Computed values

r²SCAN, from the optical spectrum run on orthorhombic AgBa (Cmcm) finished: conduction-electron plasma energy = 3.76 eV
DFT (r2SCAN) run on KBaNb2O6 (Fm-3m) finished: vF (rms) = 6.31 10⁵ m/s, unscreened plasma frequency along a = 3.83 eV, plasma frequency along the b axis = 3.83 eV, ωp,c = 3.83 eV
hybrid DFT (HSE06) run on rhombohedral BiInTe2 (R-3m) (remark: without spin-orbit coupling) finished: theoretical electronic band gap = 0.00 eV
r²SCAN+rVV10 run on In4SbTe3 (Pm-3m) finished: shear modulus of elasticity = 25 GPa, modulus of elasticity = 65 GPa
hybrid DFT (HSE06) run on trigonal Mg3Nb6O11 (P-3m1) finished: a-axis lattice thermal conductivity at 300 K (BTE, HSE06) = 20.92 W/(m·K), HSE06 phonon thermal conductivity in the b direction at 300 K from Boltzmann transport theory = 20.92 W/(m·K), component of the lattice thermal conductivity tensor along c at 300 K (DFT-HSE06, BTE) = 17.13 W/(m·K), phonon mean free path at 50% cumulative lattice thermal conductivity at 300 K (BTE, HSE06) = 117.1 nm, isotopically pure mean κL at 300 K (HSE06, BTE) = 19.87 W/(m·K), HSE06-BTE ratio of four-phonon to total scattering for heat-conducting modes at T = 300 K = 1.8 %
DFT (r2SCAN) run on cubic Bi3K8O24Ta5 (Pm-3m) finished: crystal density = 6.97 g/cm^3, E_hull (compound itself excluded from the hull) = 27 meV/atom, cohesive energy Ec = 5.33 eV/atom
Boltzmann equation in r²SCAN run on Zn3V2O8 (R-3m), temperature: 300 finished: r²SCAN-calculated mean κph at 300 K = 3.3 W/(m·K), κ_lat along the lowest-conductivity axis (T = 300 K, BTE, r²SCAN) = 2.89 W/(m·K), lattice thermal conductivity anisotropy ratio κ_max/κ_min at 300 K (BTE, r2SCAN) = 1.46, average relative linewidth ⟨Γ/ω⟩ at 300 K from the r2SCAN phonon Boltzmann equation = 4.75 %, relative coherence contribution to the lattice thermal conductivity at 300 K (BTE, r2SCAN) = 14.49 %
r²SCAN+U run on monoclinic Cu6In2Lu3O12Sc (C2/m) finished: modulus of elasticity = 106 GPa